We ran HSE06 hybrid DFT on a Sb-vacancy complex in alpha-Ge (at the measured lattice, charge -2, spin 1/2, about Cs symmetry, nucleus: Ge with 4 Ge at 2.46 to 2.53 Å, 2.53 Å from the atom with the most spin, mean of 2 alike) (remark: probably depends on the cell's size; the isotropic part lacks core polarization) and found that its smallest-magnitude principal value of the ⁷³Ge hyperfine tensor is -18.5 MHz, its ⁷³Ge A-tensor principal component (second largest in magnitude) is -19.2 MHz and its largest-magnitude principal value of the ⁷³Ge hyperfine tensor is -29.0 MHz.